{"compound": "S8 Sn3 Te1", "space_group": "R-3m", "system": "electrons as charge carriers", "method": "HSE06+SOC", "highest power factor over relaxation time (with a coefficient of at least 100 microvolt per K, 900 K) [×10¹⁰ W/(m K² s)]": 28}
{"compound": "Ni1 Pd2 Te2", "space_group": "Ibam", "method": "DFT (r2SCAN)", "highest mode slope [cm-1/GPa]": 2.8, "highest mode Gruneisen parameter": 1.00, "least Gruneisen parameter of modes from 50 cm-1": -0.3, "bulk modulus [GPa]": 93}
{"compound": "F6 Ge1 K2", "space_group": "P-3m1", "system": "hole carriers", "method": "r2SCAN+SOC", "remark": "The holes are so heavy that they may hop rather than move in bands, which the calculation assumes", "Seebeck coefficient at 600 K (doping 1e+18 per cm³) [μV/K]": 921, "Seebeck coefficient at 600 K (doping 1e+19 per cm³) [μV/K]": 723, "Seebeck coefficient at 600 K (doping 1e+20 per cm³) [μV/K]": 524, "Seebeck coefficient at 600 K (doping 1e+21 per cm³) [μV/K]": 325}
{"compound": "orthorhombic CaBi2Ta2O9", "method": "DFT (r2SCAN)", "remark": "signs depend on the cell's orientation", "second-harmonic coefficient (d33) [pm/V]": -5.36, "second-harmonic coefficient (d32) [pm/V]": -2.05, "second-harmonic coefficient (d31) [pm/V]": -0.06}
{"compound": "Cu2 Hg1 S1 Si1 Te3", "space_group": "Cm", "system": "electrons as charge carriers", "method": "HSE06+SOC", "Seebeck coefficient at 900 K (doping 1e+18 per cm³) [μV/K]": -415, "Seebeck coefficient at 900 K (doping 1e+19 per cm³) [μV/K]": -281, "Seebeck coefficient at 900 K (doping 1e+20 per cm³) [μV/K]": -132}
{"compound": "As3 Be2 P1 Si2", "space_group": "C2", "system": "electrons as charge carriers", "method": "r2SCAN+SOC", "highest power factor over relaxation time (with a coefficient of at least 100 microvolt per K, 300 K) [×10¹⁰ W/(m K² s)]": 7.9, "highest power factor over relaxation time (with a coefficient of at least 100 microvolt per K, 600 K) [×10¹⁰ W/(m K² s)]": 30}
{"compound": "Ag1 Al1 Cd2 Te4", "space_group": "I-42m", "method": "r2SCAN+rVV10 and r2SCAN", "elastic constant (C11) [GPa]": 59.0, "elastic constant (C12) [GPa]": 39.3, "elastic constant (C13) [GPa]": 40.3, "elastic constant (C33) [GPa]": 56.6, "elastic constant (C44) [GPa]": 20.9, "elastic constant (C66) [GPa]": 20.9}
{"compound": "CoAs2", "space_group": "P21/c", "system": "holes", "method": "r2SCAN+SOC", "remark": "The undoped crystal's own electrons and holes change the coefficient by 10 μV/K or more up to 10¹⁸ per cm³ at 300 K, up to 10²⁰ at 600 K and up to 10²⁰ at 900 K, and the second set's often at heavier doping and lower temperature too. Those values, of which some even have their sign reversed, hang on the gap, and on giving electrons and holes the same relaxation time. r2SCAN usually makes a gap too narrow. HSE06 gives these bands a gap of 0.28 eV", "Seebeck coefficient at 600 K (doping 1e+18 per cm³) [μV/K]": 9, "Seebeck coefficient at 600 K (doping 1e+19 per cm³) [μV/K]": 91, "Seebeck coefficient at 600 K (doping 1e+20 per cm³) [μV/K]": 205, "Seebeck coefficient at 600 K (doping 1e+21 per cm³) [μV/K]": 85}
{"compound": "Ba1 La1 O6 Sr1 W1", "space_group": "P-1", "method": "r2SCAN+U", "mean on site force constant (Ba) [N/m]": 101, "mean on site force constant (Sr) [N/m]": 83, "mean on site force constant (La) [N/m]": 215, "mean on site force constant (W) [N/m]": 487, "mean on site force constant (O) [N/m]": 151}
{"compound": "O-form P2O5", "system": "hole carriers", "method": "HSE06+SOC", "remark": "The holes are so heavy that they may hop rather than move in bands, which the calculation assumes", "Seebeck coefficient at 900 K (doping 1e+18 per cm³) [μV/K]": 911, "Seebeck coefficient at 900 K (doping 1e+19 per cm³) [μV/K]": 712, "Seebeck coefficient at 900 K (doping 1e+20 per cm³) [μV/K]": 514, "Seebeck coefficient at 900 K (doping 1e+21 per cm³) [μV/K]": 317}
{"compound": "Bi1 Co1 O6 Ru1", "space_group": "P312", "method": "r2SCAN+U", "nearest neighbours (Co–O) [Å]": 1.89, "nearest neighbours (Ru–O) [Å]": 1.92, "nearest neighbours (Bi–O) [Å]": 2.29}
{"compound": "Ir1 Ni1 Ti1 Zn1", "space_group": "I-4m2", "method": "DFT (r2SCAN)", "plasma energy (a) [eV]": 2.2, "plasma energy (c) [eV]": 7.4}
{"compound": "ferroelectric LiTaO3", "space_group": "R3c", "method": "DFT (r2SCAN)", "mean linear thermal expansion (100 K) [ppm/K]": 3.5, "mean linear thermal expansion (200 K) [ppm/K]": 8.9, "mean linear thermal expansion (300 K) [ppm/K]": 11.3, "mean linear thermal expansion (400 K) [ppm/K]": 12.5, "mean linear thermal expansion (500 K) [ppm/K]": 13.1, "mean linear thermal expansion (700 K) [ppm/K]": 13.7, "experimental value": "linear thermal expansion coefficient 15.4 10⁻⁶/K (single crystal, in the basal plane, 298 K, Y axis, linear term of polynomial fit, 25 C reference, X-ray diffraction)"}
{"compound": "Cd5ZnO6", "space_group": "C2/m", "system": "holes", "method": "HSE06+SOC", "Seebeck coefficient at 900 K (doping 1e+18 per cm³) [μV/K]": 537, "Seebeck coefficient at 900 K (doping 1e+19 per cm³) [μV/K]": 656, "Seebeck coefficient at 900 K (doping 1e+20 per cm³) [μV/K]": 462, "Seebeck coefficient at 900 K (doping 1e+21 per cm³) [μV/K]": 265}
{"compound": "Au1 In2", "space_group": "Fm-3m", "method": "DFT (r2SCAN)", "electron phonon coupling lambda": 0.41, "three lowest branches share of lambda [%]": 53, "superconducting temperature [K]": 0.16, "superconducting temperature anisotropic [K]": 0.17, "superconducting temperature by McMillan's formula [K]": 0.20, "superconducting temperature by Allen and Dynes formula [K]": 0.21, "experimental value": "superconducting temperature 0.208 K (fixed-point device reference value)"}
{"compound": "Cd2 S1 Se2 Zn1", "space_group": "Cmc21", "system": "hole carriers", "method": "r2SCAN+SOC", "Seebeck coefficient at 300 K (doping 1e+18 per cm³) [μV/K]": 480, "Seebeck coefficient at 300 K (doping 1e+19 per cm³) [μV/K]": 291, "Seebeck coefficient at 300 K (doping 1e+20 per cm³) [μV/K]": 142, "Seebeck coefficient at 300 K (doping 1e+21 per cm³) [μV/K]": 50}